DFT results

At the HSE06 hybrid DFT level, the Ca_Al–Ca_Al pair in corundum (Al2O3) (most stable configuration of each charge state) (remark: not checked against measurements) shows a change in defect formation energy at -1.5% volumetric strain under hydrostatic deformation, charge state 0 of 609 meV, a change in defect formation energy at +1.5% volumetric strain under hydrostatic deformation, charge state 0 of -611 meV, a formation energy at -2% (001) biaxial strain relative to the unstrained crystal, q = 0 of 1529 meV, a formation energy at +2% (001) biaxial strain relative to the unstrained crystal, q = 0 of -1525 meV, a formation energy at -1% strain under [100] uniaxial stress relative to the unstrained crystal, charge state 0, energetically most favourable orientation of 212 meV and a formation energy at +1% strain under [100] uniaxial stress relative to the unstrained crystal, charge state 0, energetically most favourable orientation of -332 meV.